Simulation summary

With r²SCAN+rVV10, we obtain for the band of the antisymmetric N-C stretch of CH3 bonded to N (mixed with the rock of CH3 bonded to N; one mode per cell) at the reacting site after the step Si-H* + Mo(NtBu)2(NMe2)2 → Si-Mo(NtBu)2(NMe2)* + HNMe2 on H-terminated Si(100)-(2×1) (one H per dimer atom) (computational cell 1.2 nm² in area) (remark: not checked against measurements; the product may have lower forms) an integrated IR absorption intensity per cell, polarised along the surface normal of 0.0 km/mol.
Calculations on the band of the Ga-O stretch of OH bonded to Ga (one mode per cell) at the reacting site before the step O-H* + O-SiH2(NEt2)* → (O)2SiH2* + HNEt2 (earlier: SiH2(NEt2)2 binds at O-H and loses NEt2 as HNEt2) on amorphous InGaZnO4 with 6.9 OH per nm² (1.2 nm² cell) with r²SCAN+rVV10 (remark: not checked against measurements; one small patch, and a learned potential made the glass) yield an integrated IR absorption intensity per cell, polarised along the surface normal of 30 km/mol.
Calculations on the band of the Si-O stretch of O bonded to Hf and Si (mixed with the Hf-O stretch of O bonded to Hf and Si; one mode per cell) at the reacting site before the step Hf-O-H* + Ti(OMe)4 → Hf-O-Ti(OMe)3* + MeOH (earlier: HfCl4 binds at O-H and loses Cl as HCl, then H2O replaces the grafted group's Cl with OH, releasing HCl (three times)) on SiO$_{2}$(101) (α-cristobalite, 4.9 single silanols/nm²) (computational cell 1.6 nm² in area) with DFT (PBEsol) (remark: not checked against measurements; rough, from few k-points) yield an IR band intensity per simulation cell (sum over both field directions parallel to the surface) of 34 km/mol.
Calculations on the band of the antisymmetric Mo-F stretch of F bonded to Mo (one mode per cell) at the reacting site before the step O-MoF5* + H2O → O-MoF4(OH)* + HF (earlier: MoF6 binds at O-H and loses F as HF) on hydroxylated (-111) surface of monoclinic HfO$_{2}$ with 2.3 terminal OH/nm² and 2.3 bridging OH/nm² (computational cell 1.3 nm² in area) with r²SCAN+rVV10 (remark: not checked against measurements; other bonds also changed, which the equation doesn't show) yield an integrated IR absorption intensity per cell, polarised along the surface normal of 0.1 km/mol.
Calculations on the band of the antisymmetric Rh-N stretch of N bonded to two C and two Rh (mixed with the skeletal bend at N bonded to two C and two Rh; one mode per cell) at the reacting site after the step SiMe3(NMe2) → SiMe3* + NMe2* on bare Rh(111) surface (computational cell 1.0 nm² in area) with r²SCAN+rVV10 (remark: not checked against measurements; the product may have lower forms) yield an integrated IR absorption intensity per cell, polarised along the surface normal of 0.0 km/mol.
Calculations on the band of the symmetric C-H stretch of CH3 bonded to Pt (2 modes per cell) at the reacting site after the step Pt(MeCp)Me3 → Pt(MeCp)Me2* + Me* on bare Ir(111) surface (computational cell 1.0 nm² in area) with r²SCAN+rVV10 (remark: not checked against measurements; other bonds also changed, which the equation doesn't show; the product may have lower forms) yield an integrated IR absorption intensity per cell, polarised along the surface normal of 22 km/mol.
With DFT (PBEsol), we obtain for the band of the antisymmetric Si-N stretch of N bonded to Hf and three Si (the higher in wavenumber of 2 such; 2 modes per cell) at the reacting site after the step N-H* + HfCl4 → N-HfCl3* + HCl on amorphous Si$_{3}$N$_{4}$ surface carrying 4.3 × 10¹⁴ NH$_{2}$/cm² and 4.3 × 10¹⁴ NH/cm² (computational cell 1.2 nm² in area) (remark: not checked against measurements; one small patch, and a learned potential made the glass; the product may have lower forms; rough, from few k-points) an IR band intensity per simulation cell (sum over both field directions parallel to the surface) of 720 km/mol.
With r²SCAN+rVV10, we obtain for the band of the antisymmetric Ru-C stretch of CH2 bonded to three Ru (mixed with the twist of CH2 bonded to three Ru; the higher in wavenumber of 2 such; one mode per cell) at the reacting site after the step Me* → CH2* + H* (earlier: Me is adsorbed alone) on bare Ru(0001) surface (computational cell 1.0 nm² in area) (remark: not checked against measurements; the product may have lower forms) an integrated IR absorption intensity per cell, polarised along the surface normal of 0.0 km/mol.
With DFT (PBEsol), we obtain for the band of the antisymmetric C-H stretch of CH2 bonded to C and Ru (2 modes per cell) at the reacting site after the step Ru(dmbd)(CO)3 → Ru(dmbd)(CO)2* + CO* (dmbd = 2,3-dimethylbutadiene) on bare Mo(110) surface (computational cell 1.1 nm² in area) (remark: not checked against measurements; the product may have lower forms) an integrated IR absorption intensity per cell, polarised along the surface normal of 0.6 km/mol.
With rev-vdW-DF2, we obtain for the band of the bend of OH bonded to two Al (the 2nd highest in wavenumber of 3 such; one mode per cell) at the reacting site after the step O-H* + O-Hf(OH)3* → (O)2Hf(OH)2* + H2O (earlier: HfCl4 binds at O-H and loses Cl as HCl, then H2O replaces the grafted group's Cl with OH, releasing HCl (three times)) on hydroxylated α-Al$_{2}$O$_{3}$(0001) slab bearing 15.3 bridging OH per square nanometer of surface (computational cell 1.4 nm² in area) (remark: not checked against measurements; the product may have lower forms) an integrated IR absorption intensity per cell, polarised along the surface normal of 0.0 km/mol.
With DFT (PBEsol), we obtain for the band of the C-H stretch of CH3 bonded to N (the lower in wavenumber of 2 such; one mode per cell) at the reacting site after the step SiMe3(NMe2) → SiMe3* + NMe2* on pristine InP(110) (computational cell 1.5 nm² in area) (remark: not checked against measurements; the product may have lower forms) an integrated IR absorption intensity per cell, polarised along the surface normal of 13 km/mol.
With rev-vdW-DF2, we obtain for the band of the scissor of BH2 bonded to Ge (one mode per cell) at the reacting site after the step BH3(g) → BH2* + H* (at two bonded surface atoms (bare Ge and bare Ge)) on otherwise H-covered Ge(110) (1.4 nm² cell) (remark: not checked against measurements; the product may have lower forms) an integrated IR absorption intensity per cell, polarised along the surface normal of 13 km/mol.